DFT results

cubic Dy2O3 (Ia-3, No. 206), substitutional Nb impurity at the Dy site, on the 8a site with 6 O neighbours at a mean 2.28 Å | DD-RSH-CAM (remark: less sure for a partly filled d or f shell; the host's gap may be too wide) | transition level above valence band (+2/+1): 4.42 eV | transition level below conduction band (+2/+1): 2.30 eV | transition level above valence band (+1/0): 5.45 eV | transition level below conduction band (+1/0): 1.28 eV | transition level above valence band (0/-1): 6.11 eV | transition level below conduction band (0/-1): 0.62 eV
amorphous In-Zn-O with In:Zn = 1:2, O atom (bonded to 1 In and 3 Zn; 3.23 Å from the defect) at an O vacancy (charge 0; the missing O was bonded to 3 In and 2 Zn; nearest metals Zn at 1.6 Å, In at 1.9 Å, In at 2.4 Å, Zn at 2.4 Å and In at 2.7 Å) | r²SCAN (remark: such values missed their lab check; a learned potential made the glass; includes a lasting rearrangement of the glass) | quadrupole coupling C_Q of ¹⁷O: 1.93 MHz | field-gradient asymmetry η: 0.14
MgZn7Se8 (F-43m), interstitial Al, an ordered alloy | r2SCAN with HSE06 band edges (remark: a lower state may be missing; the guest may have taken a host atom's site; a further charge may be stable) | highest stable charge: 3 e | lowest stable charge: 1 e
hydroxylated α-Al2O3(0001) slab carrying 15.3 bridging OH groups per square nanometer of surface, Zr atom (bonded to 4 O, and to 3 O of the surface) of intact adsorbed Zr(OMe)4, coverage 0.73 per nm² | PBEsol ΔSCF on r2SCAN+rVV10 geometries (remark: its lab check passed, but had no case like this; its calibration, in a metal, may not carry over; less sure for a transition metal in a compound) | core-level Zr 3d5/2 binding energy (from the vacuum level of the adsorbate-free surface, calibrated to one measured line): 185.14 eV
monoclinic Ga2O3, Li–Ca defect pair (Li_i–Ca_Ga), in its lowest form at each charge | DD-r2SCAN (remark: not checked against measurements) | lowest principal value of the elastic dipole (positive if it expands the crystal) (charge 0): 13.3 eV | middle principal value of the elastic dipole (positive if it expands the crystal) (charge 0): 23.0 eV | highest principal value of the elastic dipole (positive if it expands the crystal) (charge 0): 27.8 eV
CHCH2CO/Ir(100) | r2SCAN+rVV10//rev-vdW-DF2 (remark: the same calculation in rev-vdW-DF2 missed its lab check) | formation energy (against CH4(g), H2O(g) and H2(g)): 2.73 eV
SiHCl3 adsorbed on Si-terminated PtSi(011) (axes b < a < c) carrying 17.7 preadsorbed Pt per nm², 1.58 nm² cell | optB88-vdW//rev-vdW-DF2 (remark: the same calculation in rev-vdW-DF2 missed its lab check on clean surfaces; an adsorbed state may be short-lived; it may split as it lands) | adsorption energy (negative if bound): -0.73 eV
SiO2, recoiling Si atom, α-quartz structure, bonded to 4 O, 180-atom cell at 0 K, kicked along [0.27 -1 0.73 -0.64], 49° from pointing at a bonded neighbour, on a line that passes 1.2 Å from the O atom 3.3 Å ahead, one trajectory after a recoil of 35.7 eV | r2SCAN molecular dynamics | kinetic energy of the struck atom (at 414.07 fs): 0.13 eV